[DFT-PBE] monoclinic Sc3InGa2N6 in #12: average bond length from In to its 6 closest atoms = 2.302 angstrom, average bond length from Ga to its 6 closest atoms = 2.214 angstrom
[DFT (LDA)] monoclinic PdNb2S6 in #12, sheet, 2-layer slab: DOS within ~0.2 eV of EF = 0.170 states/eV per atom
[SevenNet-0 (machine-learned potential)] orthorhombic Fe4Ni in #69: lowest zone-centre optic mode frequency (negative when imaginary) = 50.34 1/cm
[PBE0@PBE] CdZnS2 in P3m1, (11-20) surface, 3.9 Å film: theoretical energy band gap = 4.49 eV
[r2SCAN+rVV10] Al5P2As3 in R3m, (11-20) surface, 8.0 Å film: theoretical energy band gap = 1.56 eV
[PW91] rhombohedral InVO3 in #155, F(O) (2-fold site), x_F = 4.17%: DOS within ~0.4 eV of EF = 0.439 states/eV per atom, spin polarisation near the Fermi level = 96.94 %, total spin moment ms of the cell = 16.93 Bohr magnetons, highest spin magnetic moment among all atomic sites = 2.008 Bohr magnetons
[DFT (LDA)] monoclinic ordered WTe0.5S0.5Se in #6 (remark: doubtful: it includes the strain energy of another functional's geometry): ΔEf = -0.53 eV/atom
[PW91] trigonal Cu3In2GaS3Se3 in #157 (remark: doubtful: it includes the strain energy of another functional's geometry): ΔH_mix relative to CuInSSe (P3m1) and CuGaSSe (P3m1) = -3.689 meV atom⁻¹
[r2SCAN+D3(BJ)] monoclinic TeSeO6 in #5: average volume per atom = 12.5 A^3/atom
[DFT-PBEsol] SnPbSe2 in P4/mmm: average volume per atom = 27.5 A^3/atom
[DFT-PBE] Bi6Te5SSe3, sheet: avg. NN distance rNN = 3.017 angstrom, vertical distance between the top and bottom atoms = 7.279 angstrom, length of lattice vector a = 7.448 angstrom, average bond length from Te to its 3 closest atoms = 3.122 angstrom, average bond length from S to its 3 closest atoms = 3.115 angstrom
[optB86b-vdW] monoclinic BiSbTe3 in #11, sheet, 2-layer slab: ionisation energy = 4.96 eV